DFT results

Compound, Symmetry, Theory, Result
Ba3In2SnBi6, P-3m1, r2SCAN+rVV10, shortest Sn–Bi bond length 3.12 Å; shortest In–Bi bond length 3.26 Å; shortest Ba–Bi bond length 3.57 Å
C9H11AlO2Se, P-1, r2SCAN+rVV10, shortest H–C bond length 1.08 Å; shortest C–O bond length 1.25 Å; nearest-neighbour C–C distance 1.39 Å; shortest Al–O bond length 1.82 Å; shortest C–Se bond length 1.91 Å
NaLi2Nb3N6, C2/m, r²SCAN, shortest Nb–N bond length 2.03 Å; shortest Li–N bond length 2.31 Å; shortest Na–N bond length 2.38 Å
Ag2SnSe2, C2/c, r2SCAN+rVV10, shortest Ag–Se bond length 2.54 Å; shortest Sn–Se bond length 2.86 Å